Crystal	Space group	System	Method	Remark	Principal ¹⁴N hyperfine value (smallest in size) [MHz]	Principal ¹⁴N hyperfine value (middle in size) [MHz]	Principal ¹⁴N hyperfine value (largest in size) [MHz]	Core-polarization part of the isotropic ¹⁴N hyperfine coupling [MHz]
wurtzite GaN	P6_3mc, #186	Mo_i center, charge +3, spin 3/2, about Cs symmetry, nucleus: N with 4 Ga at 2.02 to 2.07 Å and 1 Mo at 2.19 Å, 2.19 Å from the atom with the most spin, mean of 2 alike	HSE06	-	-0.16	2.02	3.10	-1.46
wurtzite AlN	-	Sn_Al center, charge 0, spin 1/2, about Cs symmetry, nucleus: N with 3 Al at 1.89 to 1.91 Å and 1 Sn at 2.10 Å, 2.1 Å from the atom with the most spin	HSE06	this charge is never the stable one	10.7	10.8	12.9	-0.23